DFT results

Zr6CoSb2 (P-62m), wavelength: 633, thickness: 10 by r²SCAN, from the optical spectrum → plasma energy of the free electrons 3.18 eV
Mg3AuAl2 (Pmma), wavelength: 250, thickness: 10 by PBEsol, from the optical spectrum → plasma energy of the free electrons 6.30 eV
Zr6CoAl2 (P-62m) by r²SCAN, from the optical spectrum → plasma energy of the free electrons 3.61 eV
BaMgNi4P4 (P4/mmm) by r²SCAN, from the optical spectrum → plasma energy of the free electrons 4.07 eV
Bi2SnTe2 (I4/mmm) by r²SCAN, from the optical spectrum → plasma energy of the free electrons 5.68 eV
PtZnSn (F-43m) by r²SCAN, from the optical spectrum → plasma energy of the free electrons 8.10 eV
SrZnN (P4/nmm) by r²SCAN, from the optical spectrum → plasma energy of the free electrons 3.23 eV
Au4Zn3Al5 (P-42m) by r²SCAN, from the optical spectrum → plasma energy of the free electrons 7.14 eV
LiMgPtSb (F-43m) by r²SCAN, from the optical spectrum → plasma energy of the free electrons 2.50 eV
CsCl-type mercury(II) telluride by r²SCAN+rVV10, from the optical spectrum → plasma energy of the free electrons 7.71 eV
Al5Zr19N24 (P3m1) by r²SCAN, from the optical spectrum → plasma energy of the free electrons 4.60 eV
LiSrPt (Pnma) by r²SCAN, from the optical spectrum → plasma energy of the free electrons 3.04 eV
TiAl3-type Pd3In by r²SCAN, from the optical spectrum → plasma energy of the free electrons 5.92 eV
thorium dicarbide (I4/mmm) by r²SCAN, from the optical spectrum → plasma energy of the free electrons 6.74 eV
Sr2TiNbO5S (P4mm) by r²SCAN, from the optical spectrum → plasma energy of the free electrons 2.94 eV
Na2Li2Au (P4/nmm) by r²SCAN, from the optical spectrum → plasma energy of the free electrons 5.65 eV